{"compound": "CaSb2F12", "system": "two-dimensional (2D) nanosheet", "method": "LDA", "electron affinity [eV]": 6.1}
{"compound": "Fr2NiCl6", "space_group": "No. 225", "system": "(110) face, d_slab = 10.9 Å", "method": "r2SCAN+rVV10", "electron affinity [eV]": 6.1}
{"compound": "Zr3Se4Te2", "space_group": "No. 12", "system": "two-dimensional (2D) nanosheet, 1L nanosheet", "method": "HSE06+D3(BJ)", "electron affinity [eV]": 4.9}
{"compound": "alpha-sodium antimony disulfide", "system": "(001) face, d_slab = 8.5 Å", "method": "PBEsol", "electron affinity [eV]": 4.2}
{"compound": "NbVO5", "space_group": "No. 11", "system": "(010) face, d_slab = 5.5 Å", "method": "HISS", "electron affinity [eV]": 4.4}
{"compound": "Ti2Pt2GaSb", "space_group": "I-42d", "system": "(110) surface, 10.7 Å film", "method": "TASK", "electron affinity [eV]": 3.8}
{"compound": "FrYO2", "space_group": "P63/mmc", "system": "(11-20) surface, 5.3 Å film", "method": "r2SCAN+D3(BJ)", "electron affinity [eV]": 1.0}
{"compound": "Cs3Au2Br", "space_group": "No. 123", "system": "(110) face, d_slab = 11.9 Å", "method": "HSE06", "electron affinity [eV]": 1.7}
{"compound": "KSbF6", "space_group": "Fm-3m", "system": "(001) surface, 9.0 Å film", "method": "PBEsol+D3(BJ)", "electron affinity [eV]": 4.7}
{"compound": "MgTiO3", "space_group": "P-1", "system": "(100) surface, 15.1 Å film", "method": "HISS", "electron affinity [eV]": 1.2}
{"compound": "zinc-blende aluminum arsenide", "space_group": "No. 216", "system": "(110) face, d_slab = 8.0 Å", "method": "PBEsol+SOC", "electron affinity [eV]": 4.3, "experiment": "AlAs (zincblende, F-43m): electron affinity = 3.5 eV (298 K)"}
{"compound": "Ca2BiF", "space_group": "No. 14", "system": "(001) face, d_slab = 13.8 Å", "method": "PBEsol", "electron affinity [eV]": 2.4}
{"compound": "barium titanate", "space_group": "No. 15", "system": "(001) face, d_slab = 8.9 Å", "method": "HSE06", "electron affinity [eV]": 1.3, "experiment": "BaTiO3 (P4mm): electron affinity = 3.82 eV"}
{"compound": "RbCl2F", "space_group": "No. 123", "system": "(110) face, d_slab = 16.8 Å", "method": "vdW-DF3-opt1", "electron affinity [eV]": 3.8}
{"compound": "MgMnCu2S4", "space_group": "I-42m", "system": "(100) surface, 5.3 Å film", "method": "HSE06", "remark": "doubtful", "electron affinity [eV]": 5.4}
{"compound": "AlSiTe", "space_group": "No. 166", "system": "two-dimensional (2D) nanosheet, number of layers: 2", "method": "HISS+SOC", "electron affinity [eV]": 3.3}
{"compound": "NbS2F2", "space_group": "No. 2", "system": "two-dimensional (2D) nanosheet, number of layers: 2", "method": "r2SCAN+D3(BJ)", "electron affinity [eV]": 3.8}
{"compound": "MgHg2ZnTe4", "space_group": "No. 160", "system": "(11-20) face, d_slab = 4.5 Å", "method": "HSE06", "electron affinity [eV]": 3.2}
{"compound": "HfNAt", "space_group": "No. 59", "system": "two-dimensional (2D) nanosheet, 1L nanosheet", "method": "SCAN+rVV10", "electron affinity [eV]": 3.8}
{"compound": "LiSnS2", "space_group": "R-3m", "system": "(10-10) surface, 8.7 Å film", "method": "r2SCAN+SOC", "electron affinity [eV]": 4.4}
{"compound": "Nb2Sn3S6Se4", "space_group": "No. 8", "system": "two-dimensional (2D) nanosheet, number of layers: 2", "method": "HSE06+D3(BJ)", "remark": "doubtful", "electron affinity [eV]": 5.3}
{"compound": "Y2ScN3", "space_group": "No. 71", "system": "(010) face, d_slab = 4.8 Å", "method": "r2SCAN", "electron affinity [eV]": 2.1}
{"compound": "FrLi2As", "system": "thin (010)-oriented layer, ~14 Å thick, indexed on the ordered crystal's axes, outermost Li replaced by Na", "method": "HSE06", "electron affinity [eV]": 1.5}
{"compound": "NaHgPS4", "space_group": "No. 82", "system": "(100) face, d_slab = 15.9 Å", "method": "r2SCAN", "remark": "doubtful: the cells may differ in a second way, such as a distortion that only some of them made, so their differences needn't come from the stated change", "electron affinity [eV]": 3.2}